r2SCAN meta-GGA gives an extra La atom in amorphous Ti37Al27C36 (relaxed from the largest voids, mean over sites) (remark: this method missed its lab check; a learned potential made the glass; single hops understate the barrier to diffusion) a lowest single-hop migration barrier of 1.80 eV and a solution energy at the transition state of the lowest-barrier hop (bulk La reference) of 2.15 eV.
RPBE on r²SCAN geometries predicts that amorphous Ru70Ta30 with one added Si atom (inserted into the largest voids, then relaxed, average over sites) (remark: the same calculation in r2SCAN missed its lab check; a learned potential made the glass; other atoms move most in some hops; single hops understate the barrier to diffusion) has a lowest single-hop migration barrier of 1.04 eV.
RPBE on r²SCAN geometries gives amorphous Ru80P20 with one added Ru atom (inserted into the largest voids, then relaxed, average over sites) (remark: the same calculation in r2SCAN missed its lab check; a learned potential made the glass; single hops understate the barrier to diffusion) a lowest single-hop migration barrier of 1.29 eV.
r2SCAN meta-GGA predicts that amorphous Ru50Ta50 with one added Nb atom (inserted into the largest voids, then relaxed, average over sites) (remark: this method missed its lab check; a learned potential made the glass; other atoms move most in some hops; single hops understate the barrier to diffusion) has a lowest single-hop migration barrier of 1.46 eV.
r2SCAN meta-GGA predicts that amorphous Cu50Ta50 with one added Si atom (inserted into the largest voids, then relaxed, average over sites) (remark: this method missed its lab check; a learned potential made the glass; other atoms move most in some hops; single hops understate the barrier to diffusion) has a lowest single-hop migration barrier of 0.81 eV.
r2SCAN meta-GGA predicts that amorphous W36Si14N50 with one added Ag atom (inserted into the largest voids, then relaxed, average over sites) (remark: this method missed its lab check; a learned potential made the glass; single hops understate the barrier to diffusion) has a lowest single-hop migration barrier of 1.21 eV and a solution energy at the transition state of the lowest-barrier hop (bulk Ag reference) of 2.33 eV.
r2SCAN meta-GGA predicts that amorphous W2N with one added Y atom (inserted into the largest voids, then relaxed, average over sites) (remark: this method missed its lab check; a learned potential made the glass; a lower path may be missing; the glass settled further at some sites; single hops understate the barrier to diffusion) has a lowest single-hop migration barrier of 2.58 eV and a solution energy at the transition state of the lowest-barrier hop (bulk Y reference) of 0.90 eV.
r2SCAN meta-GGA predicts that amorphous TiN with one added Pd atom (inserted into the largest voids, then relaxed, average over sites) (remark: this method missed its lab check; a learned potential made the glass; the glass settled further at some sites; single hops understate the barrier to diffusion) has a lowest single-hop migration barrier of 2.14 eV and a solution energy at the transition state of the lowest-barrier hop (bulk Pd reference) of 2.25 eV.
r2SCAN meta-GGA predicts that amorphous TiN with one added Ru atom (inserted into the largest voids, then relaxed, average over sites) (remark: this method missed its lab check; a learned potential made the glass; the glass settled further at some sites; single hops understate the barrier to diffusion) has a lowest single-hop migration barrier of 1.77 eV and a solution energy at the transition state of the lowest-barrier hop (bulk Ru reference) of 2.75 eV.
PBEsol on r²SCAN geometries gives amorphous W2N with one added Bi atom (inserted into the largest voids, then relaxed, average over sites) (remark: the same calculation in r2SCAN missed its lab check; a learned potential made the glass; some hops end in hardly any well; some hops don't start from their lowest state; single hops understate the barrier to diffusion) a lowest single-hop migration barrier of 3.41 eV and a solution energy at the transition state of the lowest-barrier hop (bulk Bi reference) of 4.94 eV.
PBEsol on r²SCAN geometries gives an extra Pt atom in amorphous Ta50Si20N30 (relaxed from the largest voids, mean over sites) (remark: the same calculation in r2SCAN missed its lab check; a learned potential made the glass; the glass settled further at some sites; single hops understate the barrier to diffusion) a lowest single-hop migration barrier of 1.32 eV and a solution energy at the transition state of the lowest-barrier hop (bulk Pt reference) of 0.87 eV.
r2SCAN meta-GGA gives amorphous TaC with one added Mo atom (inserted into the largest voids, then relaxed, average over sites) (remark: this method missed its lab check; a learned potential made the glass; a lower path may be missing; the glass settled further at some sites; single hops understate the barrier to diffusion) a lowest single-hop migration barrier of 1.96 eV and a solution energy at the transition state of the lowest-barrier hop (bulk Mo reference) of 1.58 eV.